{"formula": "low-density a-InGaZnO₄ (ρ = 5.24 g/cm³)", "case": "O atom (bonded to 4 In; 3.53 Å from the defect) at interstitial H (charge +1; as a hydroxyl; nearest metals Zn at 2.5 Å, In at 2.7 Å, Ga at 3.2 Å, Ga at 3.4 Å and Zn at 3.5 Å)", "xc": "HSE06 on r2SCAN geometries", "remark": "such values missed their lab check; a learned potential made the glass", "quadrupole coupling C_Q of ¹⁷O [MHz]": 2.28}